Calculated properties

compound	symmetry	method	remark	result
Sr2PbB3P3O15	C2	MACE-MPA-0 (machine-learned potential)	-	highest Γ-point phonon frequency of the simulation cell 1137 cm⁻¹; excess enthalpy over a mechanical mixture of P3221 PbBPO5 and P3221 SrBPO5 -0.325 meV atom⁻¹
orthorhombic Cs2AgAuCl4F2	Fmmm	DFT-PBEsol	-	highest Γ-point phonon frequency of the simulation cell 521.0 cm⁻¹
monoclinic PbMgAsO4Cl	C2/c	SevenNet-l3i5 (machine-learned potential)	-	highest Γ-point phonon frequency of the simulation cell 737.7 cm⁻¹
monoclinic Tl4Cr2F2I5Cl	C2/m	SevenNet-l3i5 (machine-learned potential)	-	highest Γ-point phonon frequency of the simulation cell 472.4 cm⁻¹; excess enthalpy over a mechanical mixture of Immm Tl2CrFCl3 and Immm Tl2CrFI3 1.019 meV atom⁻¹
cubic Pu4AsP3	Pm-3m	SevenNet-0 (machine-learned potential)	-	highest Γ-point phonon frequency of the simulation cell 184.4 cm⁻¹; excess enthalpy over a mechanical mixture of Fm-3m PuAs and Fm-3m PuP 42.47 meV atom⁻¹
Sc2SiGeO7	P21	SevenNet-0 (machine-learned potential)	-	highest Γ-point phonon frequency of the simulation cell 1098 cm⁻¹; excess enthalpy over a mechanical mixture of P21/c Sc2Si2O7 and P21/c Sc2Ge2O7 5.241 meV atom⁻¹
monoclinic Ag2HgGeTe2S2	C2	PET-OMAD-S (machine-learned potential)	-	highest Γ-point phonon frequency of the simulation cell 327.1 cm⁻¹; excess enthalpy over a mechanical mixture of I-4 Ag2HgGeTe4 and I-4 Ag2HgGeS4 21.99 meV atom⁻¹
monoclinic InAlP2	Cm	DFT-r2SCAN	-	highest Γ-point phonon frequency of the simulation cell 427.0 cm⁻¹
monoclinic Pt10NiPd	Cm	DFT-r2SCAN	doubtful	highest Γ-point phonon frequency of the simulation cell 200.6 cm⁻¹
orthorhombic Hf3Ga3Al4Tl2	F222	SevenNet-0 (machine-learned potential)	-	highest Γ-point phonon frequency of the simulation cell 294.8 cm⁻¹; excess enthalpy over a mechanical mixture of I4/mmm HfGaAl2 and I4/mmm HfGaTl2 48.52 meV atom⁻¹
tetragonal K2CuBrCl6	I4/mmm	DFT-PBEsol	-	highest Γ-point phonon frequency of the simulation cell 370.7 cm⁻¹
CoRh3As4S4	R3	DFT-PBEsol	-	highest Γ-point phonon frequency of the simulation cell 391.8 cm⁻¹; median ħω of optical transitions 2.985 eV; excess enthalpy over a mechanical mixture of P213 RhAsS and P213 CoAsS 11.31 meV atom⁻¹
orthorhombic CsK2Li3Se3O12	Imm2	DFT-PBEsol	-	highest Γ-point phonon frequency of the simulation cell 949.0 cm⁻¹
SrPbBaBN3	I4/mmm	PET-MAD-S 1.6 (machine-learned potential)	-	highest Γ-point phonon frequency of the simulation cell 1637 cm⁻¹
cubic BaCaMgMoO6	F-43m	DFT-PBEsol	-	highest Γ-point phonon frequency of the simulation cell 818.5 cm⁻¹
orthorhombic Ba2Sr2PbTe5	Amm2	PET-MAD-S 1.6 (machine-learned potential)	-	highest Γ-point phonon frequency of the simulation cell 138.4 cm⁻¹; excess enthalpy over a mechanical mixture of I4/mmm Sr4PbTe5 and I4/mmm Ba4PbTe5 14.79 meV atom⁻¹